{"formula": "clean W(110) surface versus an a-InGaZnO4 surface with 6.9 OH groups per nm²", "case": "initial uptake of tetrakis(dimethylamido)hafnium after the inhibitor aniline (100 Pa; a full layer wherever it stays), precursor gas at 10 Pa", "xc": "transition-state theory on rev-vdW-DF2//r2SCAN+rVV10 (no better than guessing on published processes)", "remark": "this method missed its lab check on sticking probabilities; first steps on ideal surfaces, not a film's selectivity; one patch of a glass that a learned potential made; the slab has a lower form; this approach missed its lab check on selectivity; uptake on InGaZnO4 is rough; uptake on W(110) is rough", "log10 of the uptake selectivity for W(110) over InGaZnO4 (ratio of rates) at 150 °C": 33.9}